DFT results

Calculations on the mean line of the regular Si atoms inside the amorphous HfSiO4 in a stack of HfSiO4 on (001) silicon with PBEsol ΔSCF on HSE06 geometries (remark: one small model of the interface; the frozen core made Si's shifts 12% too large in test molecules; includes this model's interface dipole) yield a core-level shift (CLS) of Si 2p from its mean binding energy at interior sites of the silicon layer of 3.10 eV.
With HSE06 (partly with r2SCAN force constants) + T-matrix and Boltzmann transport, we obtain for O_i in boron nitride (BN) [F-43m, No. 216] (defect charge +1, spin moment 1 μB, 1×10²⁰ defects per cm³, phonon-electron scattering not included) (remark: the same calculation in r2SCAN missed its lab check on dopants that give free carriers; the defect's scattering is probably a little low; leaves out scattering by the defect's spin or reorientation; from a small supercell, whose images affect the defect strongly) a lattice thermal conductivity κL at 300 K for a boundary mean free path of 20 nm of 57.7 W m⁻¹ K⁻¹, a lattice thermal conductivity κL at 300 K for a boundary mean free path of 100 nm of 143 W m⁻¹ K⁻¹ and a lattice thermal conductivity κL at 300 K for a boundary mean free path of 1000 nm of 282 W m⁻¹ K⁻¹.
Calculations on a Zn atom (bonded to 4 O; 3.44 Å from the defect) at an O vacancy (charge 0; the missing O was bonded to 2 In and 2 Zn; nearest metals In at 2.0 Å, Zn at 2.0 Å, Zn at 2.1 Å, In at 2.4 Å and Zn at 3.4 Å) in amorphous indium zinc oxide with an atomic In:Zn ratio of 1:2 with r2SCAN meta-GGA (remark: not checked against measurements; a learned potential made the glass; it may ionize in a larger cell; with the core hole its sign may differ) yield an initial-state Zn 1s core-level shift (CLS) from the mean Zn binding energy in the defect-free film of -0.14 eV and an initial-state Zn 1s core-level binding energy shift relative to the same atom in the defect-free structure of 0.11 eV.
With HSE06-D3(BJ)//r2SCAN+rVV10, we obtain for the etch step (*Si)3Si• + HCl(g) → (*Si)3SiCl + H(g) (the dangling bond taking Cl from HCl) on Si(111), with one F on each top Si atom (1.15 nm² cell) (remark: not checked against measurements) an adsorption energy of the unreacted molecule (negative = exothermic) of -0.27 eV, a ΔE (separated reactants → separated products) of 0.35 eV, an E(adsorbed products) − E(separated reactants) of 0.34 eV and a ΔE_des of the gaseous product of 0.01 eV.
With optB88-vdW//rev-vdW-DF2, we obtain for CH3N* → CH2N* + H* on the Si-terminated Mo3Si(110) surface (remark: the same calculation in rev-vdW-DF2 missed its lab check) an activation barrier relative to the adsorbed reactant of 0.96 eV.
With RPBE on rescaled r2SCAN geometries, we obtain for an unsupported nanowire of diameter 1 nm with its axis along [110], made of aluminum (Al) [Fm-3m, No. 225] (periodic cell containing 14 atoms) (remark: not checked against measurements) an excess energy with respect to bulk at 0 K of 0.368 eV/atom and a (E − E_bulk)/A at 0 K (A the nominal surface area) of 0.90 J/m2.
Calculations on an unsupported 2-cation-layer ZrO2 (010) slab cleaved from the antipolar Pbca phase (indexed with a = 10.1 Å, b = 5.3 Å, c = 5.1 Å, no adsorbates) with r2SCAN+rVV10 (remark: not checked against measurements; the film left that phase as it relaxed, and what it became depends on the search) yield a surface excess energy per unit area relative to the parent crystal, averaged over both sides of 1.527 J/m2, a ΔE vs. bulk monoclinic (P21/c) of 1240.9 meV per cation and an absolute vacuum-level difference between the two surfaces of 0.00 eV.
With PBEsol at r2SCAN's lattice, we obtain for Si on Ge's site next to a vacancy of Ge in rutile GeO2 [P42/mnm] (charge -4, C1 but nearly Cs symmetry) a minimum Si-O bond distance at the defect site of 1.664 Å.
Calculations on an O atom (bonded to 3 Ga; 3.10 Å from the defect) at an O vacancy holding two H (charge 0; as two H on metals; the missing O was bonded to 3 Ga; nearest metals Ga at 1.6 Å, Ga at 2.0 Å, Ga at 2.1 Å, Ga at 3.5 Å and Ga at 3.5 Å) in amorphous gallium zinc oxide with an atomic Ga:Zn ratio of 5:1 with LAK on r2SCAN geometries (remark: such values missed their lab check; a learned potential made the glass) yield a ¹⁷O NMR quadrupolar coupling parameter C_Q of 4.02 MHz.
Calculations on a 4-layer stack of WS2 in AbA BcB CbC AcA stacking (sites lettered from the bottom, anions in capitals) with DFT-LDA (remark: not checked against measurements) yield an interlayer spacing between layers 1 and 2 from the bottom (nearest atomic planes) of 2.937 Å, an interlayer spacing between layers 2 and 3 from the bottom (nearest atomic planes) of 2.945 Å and an interlayer spacing between layers 3 and 4 from the bottom (nearest atomic planes) of 2.937 Å.
With DD-r2SCAN, we obtain for Ti_Mg in magnesium oxide (MgO) (lowest-energy configuration for each charge state) (remark: not checked against measurements) a defect relaxation volume for q = 0 of 4.2 Å^3.
With r2SCAN+rVV10, we obtain for one Co atom on free-standing graphene with a six-atom hole (one ring) whose 6 rim atoms each carry one H (where it lands, in a periodic sheet of 72 atoms) an adatom-side work function of 4.09 eV.
Calculations on Al/Sc-terminated Al3Sc(111) with adsorbed Al(C2H5)Cl with rev-vdW-DF2 yield an Al–Cl bond length in the adsorbate of 2.29 Å.
Calculations on RhPb2 [I4/mcm] (r2SCAN structure) with LAK yield a Sharvin conductance per unit area through the (001) plane of 0.419 ×10¹⁵ S/m², a Sharvin conductance per unit area through the (100) plane of 0.515 ×10¹⁵ S/m², a Sharvin conductance per unit area through the (110) plane of 0.505 ×10¹⁵ S/m², a Sharvin conductance per unit area through the (101) plane of 0.462 ×10¹⁵ S/m² and a Sharvin conductance per unit area through the (111) plane of 0.465 ×10¹⁵ S/m².
With RPBE//rev-vdW-DF2, we obtain for Ru(cyclo[CH2CHCHCHCHCH])(C6H6) adsorbed on Al-terminated RuAl(100) (remark: the same calculation in rev-vdW-DF2 missed its lab check; some starts fell apart, so it may be short-lived) a ΔEf (vs. Ru(s), CH4(g), H2(g)) of 15.23 eV.
Calculations on an H atom (neighbours Zn at 1.64 Å (which has 3 O), Ga at 2.02 Å (4 O); nearest O at 2.39 and 2.65 Å) at an O vacancy holding one H (charge -1; as H on metal; the missing O was bonded to 1 In, 1 Ga and 2 Zn; nearest metals In at 1.7 Å, In at 2.1 Å, Zn at 2.2 Å, Ga at 2.7 Å and Zn at 3.2 Å) in amorphous phase of In-Ga-Zn-O with 1:1:2 cation stoichiometry with LAK on r2SCAN geometries (remark: such values missed their lab check, which had only other elements; a learned potential made the glass; metals trap two of the electrons, and in HSE06 such forms are almost never as stable as charge +1; includes a lasting rearrangement of the glass) yield a quadrupolar coupling C_Q(²H) of 0.059 MHz and a ηQ of 0.23.
Calculations on the gas-phase ion-pair formation e⁻ + SiMeF → SiF⁺ + CH3⁻ + e⁻ with r2SCAN-D4//ωB97X-D3(BJ) (remark: not checked against measurements) yield a thermochemical threshold at 0 K of 10.69 eV.
Calculations on Al replacing Ti in the TiN(001)/m-ZrO2(010)/TiN(001) MIM stack (interface 1, electrode-side interfacial plane, coordination 5 N + 1 O, 9.2×10^13 cm^-2) with r2SCAN meta-GGA (remark: one site in one model) yield an Al–O bond length, the shortest bond of the Al atom of 1.82 Å and a Bader charge of the Al atom of 2.55 e.
With r2SCAN+rVV10, we obtain for a C atom (bonded to 3 H, and to Al and 2 Ni of the surface) of intact adsorbed CH3 on bare NiAl (110) substrate (θ = 1.08 nm⁻²) a length of the shortest carbon–hydrogen bond of 1.10 Å, a longest C–H bond of 1.11 Å, a distance from adsorbate C to the bonded surface Al atom of 2.16 Å, a length of the shortest bond from carbon to surface nickel of 2.24 Å, a longest C–Ni bond length to the surface of 2.25 Å and a height h above the top non-H atom of the adsorbate-free slab of 1.6 Å.
Calculations on Rh2CaSi2 [I4/mmm, No. 139] (r2SCAN-relaxed structure) with r2SCAN with spin–orbit coupling yield a Sharvin conductance per unit area through the (001) plane of 0.526 ×10¹⁵ S/m², a Sharvin conductance per unit area through the (100) plane of 0.422 ×10¹⁵ S/m², a Sharvin conductance per unit area through the (110) plane of 0.415 ×10¹⁵ S/m², a Sharvin conductance per unit area through the (101) plane of 0.438 ×10¹⁵ S/m² and a Sharvin conductance per unit area through the (111) plane of 0.423 ×10¹⁵ S/m².
Calculations on the gas-phase reaction PtCl3 → PtCl2 + Cl with PBE0-D3(BJ) yield a d(Pt-Cl) to the leaving ligand in the reactant of 2.189 Å, an overall Wiberg-Mayer bond order between the leaving ligand and the rest of the complex of 0.74, a relaxed force constant of the breaking bond of 286 N/m, a Bader charge of the leaving ligand in the reactant of -0.31 e and a De (frozen fragment geometries) of 312 kJ mol⁻¹.
Calculations on the aqueous cleavage of the Si-O bond of Si(OH)3-OB(OH)3⁻ (a cluster model of borosilicate glass) by F⁻ (with 3 extra explicit water molecules and 1 M etchant, via an associative route other than the lowest route identified) with PBE0-D3(BJ)/SMD//B3LYP-D4 (remark: this method missed its lab check; continuum solvation is poor at so high a charge) yield an activation free energy at 25 °C (largest rise from the reactants or any earlier minimum) of 85.4 kJ mol⁻¹.
Calculations on w-Al0.75Sc0.25N with Ca at 12.5% of the metal sites and charge-balancing vacancies at 4.17% of the N sites (zero external stress, single Al30Sc12Ca6N46 SQS cell, lowest-lying free (unconstrained) switching path found, 48-f.u. cell) with r2SCAN+rVV10 (remark: not checked against measurements) yield a polarisation switching barrier of 59.2 meV per formula unit.
Calculations on the reaction O-Si(nPr)Cl2* + H2O → O-Si(nPr)Cl(OH)* + HCl (co-reactant's ligand exchange; following O-H* + Si(nPr)Cl3 → O-Si(nPr)Cl2* + HCl; the grafted Si is bonded to one O of the surface) on hydroxylated α-cristobalite SiO2(101) with 4.9 single silanols per nm² (1.63 nm² surface cell) with rev-vdW-DF2//r2SCAN+rVV10 (remark: r2SCAN+rVV10 missed its lab check on barriers) yield an activation energy with respect to the adsorbed reactant of 0.66 eV, a transition state energy with respect to the isolated reactants of 0.12 eV, a reverse activation energy from the adsorbed products of 0.85 eV and an Ea,overall incl. desorption (largest energy increase from any state to a later one) of 0.66 eV.
With r2SCAN-D4//ωB97X-D3(BJ), we obtain for the electron-induced heterolytic dissociation ZrCl4(CO) → ZrCl4⁻ + CO⁺ in the gas phase (remark: not checked against measurements) a thermochemical threshold at 0 K of 12.59 eV.
Calculations on tantalum disilicide (TaSi2) [P6222, No. 180] (Ta-rich by 0.2 at.%) with PBEsol + transition-state theory with r2SCAN vibrations (remark: the same calculation in r2SCAN missed its lab check on diffusion in compounds; a lower path may exist) yield a local Arrhenius slope −kB ∂ln D/∂(1/T) at 300 °C for net-transport, non-tracer D of whole formula units along c of 1.98 eV, a log10 Dc of whole formula units (Dc in cm²/s, net transport along c, not tracer) at 100 °C of -29.8, a log10 Dc of whole formula units (Dc in cm²/s, net transport along c, not tracer) at 300 °C of -20.5 and a log10 Dc of whole formula units (Dc in cm²/s, net transport along c, not tracer) at 400 °C of -17.9.
With HSE06 on r2SCAN+rVV10 geometries, we obtain for tetragonal (P42/nmc) ZrO2 with La on 12.5% of the cation sites, Ti on 6.25% of the cation sites and compensating vacancies on 3.12% of the O sites (stress-free, one quasi-random Zr26La4Ti2O62 cell) (remark: not checked against measurements; the tetragonal cell is distorted, and is tetragonal only on average) a computed band gap (counting any defect levels) of 4.96 eV.
Calculations on Ag on Hf's site in HfO2 [Pca21] with r2SCAN meta-GGA yield a nearest-neighbor Ag-O distance (charge state +1) of 2.04 Å, an off-centre displacement of the Ag atom at charge +1 of 0.27 Å, a nearest-neighbor Ag-O distance (charge state 0) of 2.03 Å, an off-centre displacement of the Ag atom at charge 0 of 0.24 Å, a nearest-neighbor Ag-O distance (charge state -2) of 2.10 Å and an off-centre displacement of the Ag atom at charge -2 of 0.17 Å.
With detailed balance with unit sticking on optB88-vdW//rev-vdW-DF2, we obtain for MoO2Br2/β-Mo2N(001) (mixed Mo/N termination) (remark: the same calculation in rev-vdW-DF2 missed its lab check on binding energies) a log₁₀ of the desorption rate coefficient in s⁻¹ at 200 °C of -39.3, a log₁₀ of the desorption rate coefficient in s⁻¹ at 300 °C of -29.2 and a log₁₀ of the desorption rate coefficient in s⁻¹ at 400 °C of -22.1.
With PBE0-D3(BJ), we obtain for the gas-phase reaction AlCl3 + HF → AlFCl2 + HCl a molar enthalpy of reaction, Δ_rH_m, at 298 K of -16.9 kJ mol⁻¹ and a ΔS_rxn at 298 K and 1 bar of 11 J/(mol K).
With r2SCAN meta-GGA, we obtain for an O atom (bonded to 4 In; to 3 In without the defect; 2.42 Å from the defect) at interstitial H (charge -1; as H on metal; nearest metals In at 1.8 Å, In at 2.0 Å, In at 2.4 Å, In at 3.2 Å and In at 3.6 Å) in amorphous phase of In-Ga-Zn-O with 4:1:1 cation stoichiometry (remark: such values missed their lab check; a learned potential made the glass; the structure isn't a minimum in HSE06; usually not the lowest form at this charge; includes a lasting rearrangement of the glass) a ¹⁷O NMR quadrupolar coupling parameter C_Q of 2.81 MHz and a ηQ of 0.40.
With PBE0-D3(BJ)/SMD//B3LYP-D4 with no outer waters, we obtain for the aqueous conversion of [In(C4H4O5)(H2O)3]⁺ (octahedral, singlet, ligand bound by 1 alcohol OH and 2 carboxyl O, protonated at coordinated alcohol O) to [In(C4H5O5)(OH)(H2O)4]⁺ (octahedral, singlet, ligand bound by 1 carboxyl O, protonated at alcohol O and carboxyl O) (balanced by liquid water; ligand, in any protonation state: L-malate) (remark: not checked against measurements) a standard ΔG at 25 °C of 24.9 kJ mol⁻¹.